At the transition-state theory on optB88-vdW//r2SCAN+rVV10 level, the reaction N-H* + Ru(EtCp)2 → N-Ru(EtCp)* + EtCpH (Ru(EtCp)2 = bis(ethylcyclopentadienyl)ruthenium) at a full inhibitor layer of acetylacetone (enol) (bound by Hacac + NH2* → C5H7O2* + NH3; 3.4 per nm²) on a-Si₃N₄ with 4.3 NH₂/nm² and 4.3 NH/nm² (1.16 nm² supercell, gas pressure 10 Pa) (remark: not checked against measurements; from a constrained structure, not a true saddle; its edge-sharing tetrahedra may be unusually reactive; one patch of a glass that a learned potential made; the slab has a lower form; with estimated vibrations) shows an Arrhenius activation energy of the reaction from the adsorbed state at 250 °C of 6.25 eV, a base-10 logarithm of the unimolecular rate constant from the adsorbed state in s⁻¹ at 250 °C of -47.2 and a lg of the reactive collision probability at the surface at 250 °C of -57.4.
According to transition-state theory on r2SCAN+rVV10, the reaction C3H9Si* + H2 → C3H10Si + H* at a full inhibitor layer of hexamethyldisilazane (bound by SiMe3(NHSiMe3) + H* → SiC3H9* + SiC3H11N; 0.7 per nm²) on methylated amorphous SiO₂ with 2.8 × 10¹⁴ Si-CH₃/cm² and 1.4 × 10¹⁴ OH/cm² (SiOCH model) (1.45 nm² supercell, gas pressure 10 Pa) (remark: this method missed its lab check on layers' densities and losses; one patch of a glass that a learned potential made; the slab may have a lower form) has an Arrhenius activation energy of the reaction from the adsorbed state at 250 °C of 2.59 eV, a log10 of the forward prefactor in s⁻¹ at 250 °C, with the adsorbed state as the initial state of 10.5, a base-10 logarithm of the unimolecular rate constant from the adsorbed state in s⁻¹ at 250 °C of -14.4, a decadic logarithm of the reverse reaction rate constant, k in s⁻¹, at 250 °C of -2.9, an Arrhenius activation energy for desorption of the gaseous product at 250 °C of 0.35 eV and a log10 of the pre-exponential factor for product desorption in s⁻¹ at 250 °C of 15.7.